{"formula": "diamond cubic Si", "sg": "Fd-3m, cubic", "case": "pair made of a N substitutional and a Sn substitutional, spin-polarized, total moment 1 μB at charge state 0 and 0 μB at charge state -1", "xc": "r²SCAN + one-dimensional multiphonon theory with HSE06 coupling", "remark": "from an extrapolated curve; other routes probably dominate; such values missed their lab check badly, and real capture can be far faster", "direct multiphonon capture cross-section at 300 K (hole capture at charge -1) [cm²]": 3.8e-17}
{"formula": "4H-SiC", "sg": "P63mc", "case": "Mg on Si's site next to interstitial C, on the quasi-cubic site of Si, net spin 1 μB at charge -1 and 0 μB at charge -2", "xc": "HSE06 + one-dimensional multiphonon theory", "remark": "such values missed their lab check badly, and real capture can be far faster", "direct multiphonon capture cross-section at 300 K (electron capture at charge -1) [cm²]": 6.7e-17, "direct multiphonon capture cross-section at 150 K (electron capture at charge -1) [cm²]": 1.9e-17, "direct multiphonon capture cross-section at 450 K (electron capture at charge -1) [cm²]": 1.1e-16, "direct multiphonon capture coefficient at 300 K (electron capture at charge -1) [cm³/s]": 1.3e-09, "activation energy of the capture cross-section near 300 K (electron capture at charge -1) [eV]": 0.04}
{"formula": "beta-Ga2O3", "case": "pair made of an Al-on-Ga substitution and a vacancy on the O sublattice, 6 O around the Ga site (mean 2.00 Å) and 4 Ga around the O site (mean 2.01 Å), M = 0 μ_B for charge +2, 1 μ_B for charge +1, charge +1 in its metastable form", "xc": "HSE06 + one-dimensional multiphonon theory", "remark": "one charge is never the lowest (negative U); it has rearranged away from the named sites; the pair isn't bound at some charges; from an extrapolated curve; near or past the s-wave limit, so it only shows fast capture; such values missed their lab check badly, and real capture can be far faster", "direct multiphonon capture cross-section at 300 K (electron capture at charge +2) [cm²]": 2.4e-13, "direct multiphonon capture cross-section at 150 K (electron capture at charge +2) [cm²]": 1.1e-13, "direct multiphonon capture cross-section at 450 K (electron capture at charge +2) [cm²]": 3.5e-13, "direct multiphonon capture coefficient at 300 K (electron capture at charge +2) [cm³/s]": 5.4e-06, "activation energy of the capture cross-section near 300 K (electron capture at charge +2) [eV]": 0.03}
{"formula": "rutile TiO2", "case": "Cu-on-Ti substitution, spin-polarized, total moment 1 μB at charge state -2 and 0 μB at charge state -3", "xc": "HSE06 + one-dimensional multiphonon theory", "remark": "the carrier changes its orbital on the way; depends on the cell's size; other routes probably dominate; such values missed their lab check badly, and real capture can be far faster", "direct multiphonon capture cross-section at 300 K (electron capture at charge -2) [cm²]": 3.7e-17, "direct multiphonon capture cross-section at 150 K (electron capture at charge -2) [cm²]": 5.1e-17, "direct multiphonon capture cross-section at 450 K (electron capture at charge -2) [cm²]": 2.9e-17, "direct multiphonon capture coefficient at 300 K (electron capture at charge -2) [cm³/s]": 4.6e-10, "activation energy of the capture cross-section near 300 K (electron capture at charge -2) [eV]": -0.01}
{"formula": "beta-Si3N4", "sg": "P63/m", "case": "C on Si's site next to a vacancy of N, on the N site with 3 Si neighbours at a mean 1.74 Å, net spin 0 μB at charge -1 and 1 μB at charge -2, in a metastable form at charge -2", "xc": "HSE06 + one-dimensional multiphonon theory", "remark": "such values missed their lab check badly, and real capture can be far faster", "direct multiphonon capture cross-section at 300 K (electron capture at charge -1) [cm²]": 3e-19, "direct multiphonon capture cross-section at 150 K (electron capture at charge -1) [cm²]": 2.6e-20, "direct multiphonon capture cross-section at 450 K (electron capture at charge -1) [cm²]": 1.1e-18, "direct multiphonon capture coefficient at 300 K (electron capture at charge -1) [cm³/s]": 4.2e-12, "activation energy of the capture cross-section near 300 K (electron capture at charge -1) [eV]": 0.09}
{"formula": "HfZrO4", "sg": "Pc, monoclinic", "case": "S-on-O substitution, 2Hf+2Zr-coordinated O site (mean 2.19 Å), net spin polarization 1 μB in the +5 charge state and 0 μB in the +4 charge state, +5 state taken in its metastable configuration", "xc": "HSE06 + one-dimensional multiphonon theory", "remark": "it has rearranged away from the named sites; one charge is never the lowest (negative U); an unsure charge correction; a lower structure may be missing; the host also self-traps holes; the repulsion is overstated; such values missed their lab check badly, and real capture can be far faster", "direct multiphonon capture cross-section at 300 K (hole capture at charge +4) [cm²]": 1.7e-23, "direct multiphonon capture cross-section at 450 K (hole capture at charge +4) [cm²]": 6e-22, "direct multiphonon capture coefficient at 300 K (hole capture at charge +4) [cm³/s]": 1.2e-16, "activation energy of the capture cross-section near 300 K (hole capture at charge +4) [eV]": 0.25}
{"formula": "tetragonal SrTiO3", "sg": "I4/mcm, tetragonal", "case": "Pd-on-Ti substitution, spin-polarized, total moment 1 μB at charge state -1 and 2 μB at charge state -2", "xc": "HISS + one-dimensional multiphonon theory with HSE06 coupling", "remark": "the carrier changes its orbital on the way; depends on the cell's size; may include a distortion of the host itself; such values missed their lab check badly, and real capture can be far faster", "direct multiphonon capture cross-section at 300 K (electron capture at charge -1) [cm²]": 4.4e-16}
{"formula": "polar orthorhombic HfO2", "sg": "Pca21, orthorhombic", "case": "C-on-O substitution, on O bonded to 4 Hf at 2.18 Å on average, magnetization 0 μB per cell at charge +2 and 1 μB per cell at charge +1, not the lowest-energy form at charge +1", "xc": "HSE06 + one-dimensional multiphonon theory", "remark": "it has rearranged away from the named sites; from an extrapolated curve; near or past the s-wave limit, so it only shows fast capture; such values missed their lab check badly, and real capture can be far faster", "direct multiphonon capture cross-section at 300 K (electron capture at charge +2) [cm²]": 2.2e-14, "direct multiphonon capture cross-section at 150 K (electron capture at charge +2) [cm²]": 2.7e-14, "direct multiphonon capture cross-section at 450 K (electron capture at charge +2) [cm²]": 2e-14, "direct multiphonon capture coefficient at 300 K (electron capture at charge +2) [cm³/s]": 1.8e-07, "activation energy of the capture cross-section near 300 K (electron capture at charge +2) [eV]": -0.01}
{"formula": "A-La2O3", "case": "Sn-on-La substitution, spin-polarized, total moment 0 μB at charge state +1 and 1 μB at charge state 0, not the lowest-energy structure but a metastable one at charge state 0", "xc": "r²SCAN + one-dimensional multiphonon theory with HSE06 coupling", "remark": "one charge is never the lowest (negative U); the carrier changes its orbital on the way; one vibration describes it poorly; the host also self-traps holes; other routes probably dominate; such values missed their lab check badly, and real capture can be far faster", "direct multiphonon capture cross-section at 300 K (hole capture at charge 0) [cm²]": 2.9e-20}
{"formula": "wurtzite GaN", "sg": "P63mc", "case": "Cd on Ga's site next to Cd on Ga's site, net spin 3 μB at charge +1 and 2 μB at charge 0", "xc": "HSE06 + one-dimensional multiphonon theory", "remark": "the spin is unsure; such values missed their lab check badly, and real capture can be far faster", "direct multiphonon capture cross-section at 300 K (hole capture at charge 0) [cm²]": 2.9e-15, "direct multiphonon capture cross-section at 150 K (hole capture at charge 0) [cm²]": 3.5e-15, "direct multiphonon capture cross-section at 450 K (hole capture at charge 0) [cm²]": 2.8e-15, "direct multiphonon capture coefficient at 300 K (hole capture at charge 0) [cm³/s]": 2.9e-08, "activation energy of the capture cross-section near 300 K (hole capture at charge 0) [eV]": 0.00}
{"formula": "c-In2O3", "case": "Mn-on-In substitution, on In bonded to 6 O at 2.19 Å on average, magnetization 3 μB per cell at charge +1 and 4 μB per cell at charge 0, not the lowest-energy form at charge +1", "xc": "HISS + one-dimensional multiphonon theory with HSE06 coupling", "remark": "from an extrapolated curve; other routes probably dominate; depends on where the coupling is taken; such values missed their lab check badly, and real capture can be far faster", "direct multiphonon capture cross-section at 300 K (electron capture at charge +1) [cm²]": 1.3e-17}
{"formula": "alpha-Al2O3", "sg": "R-3c, rhombohedral", "case": "Tc-on-Al substitution, spin-polarized, total moment 2 μB at charge state +2 and 3 μB at charge state +1", "xc": "HSE06 + one-dimensional multiphonon theory", "remark": "such values missed their lab check badly, and real capture can be far faster", "direct multiphonon capture cross-section at 300 K (hole capture at charge +1) [cm²]": 2.4e-18, "direct multiphonon capture cross-section at 150 K (hole capture at charge +1) [cm²]": 3.3e-19, "direct multiphonon capture cross-section at 450 K (hole capture at charge +1) [cm²]": 5.5e-18, "direct multiphonon capture coefficient at 300 K (hole capture at charge +1) [cm³/s]": 1.9e-11, "activation energy of the capture cross-section near 300 K (hole capture at charge +1) [eV]": 0.06}
{"formula": "Si2N2O", "sg": "Cmc21, orthorhombic", "case": "F-on-O substitution, spin-polarized, total moment 1 μB at charge state 0 and 0 μB at charge state -1, not the lowest-energy structure but a metastable one at charge state -1", "xc": "r²SCAN + one-dimensional multiphonon theory with HSE06 coupling", "remark": "one charge is never the lowest (negative U); other routes probably dominate; such values missed their lab check badly, and real capture can be far faster", "direct multiphonon capture cross-section at 300 K (hole capture at charge -1) [cm²]": 4.9e-23}
{"formula": "diamond-cubic Ge", "sg": "Fd-3m", "case": "As on Ge's site next to P on Ge's site, net spin 1 μB at charge +1 and 0 μB at charge 0, in a metastable form at charge 0", "xc": "HISS + one-dimensional multiphonon theory with HSE06 coupling", "remark": "the pair isn't bound at some charges; from an extrapolated curve; other routes probably dominate; such values missed their lab check badly, and real capture can be far faster", "direct multiphonon capture cross-section at 300 K (electron capture at charge +1) [cm²]": 2.2e-15}
{"formula": "wurtzite ZnO", "sg": "P63mc", "case": "S on O's site next to a vacancy of O, net spin 1 μB at charge +1 and 0 μB at charge 0", "xc": "DD-r²SCAN + one-dimensional multiphonon theory with HSE06 coupling", "remark": "one charge is never the lowest (negative U); near or past the s-wave limit, so it only shows fast capture; such values missed their lab check badly, and real capture can be far faster", "direct multiphonon capture cross-section at 300 K (electron capture at charge +1) [cm²]": 1.6e-12}
{"formula": "cubic Sc2O3", "sg": "Ia-3", "case": "N on O's site, net spin 0 μB at charge +1 and 1 μB at charge 0", "xc": "DD-r²SCAN + one-dimensional multiphonon theory with HSE06 coupling", "remark": "a lower electronic state was found; the carrier changes its orbital on the way; one vibration describes it poorly; near or past the s-wave limit, so it only shows fast capture; such values missed their lab check badly, and real capture can be far faster", "direct multiphonon capture cross-section at 300 K (hole capture at charge 0) [cm²]": 3.2e-14}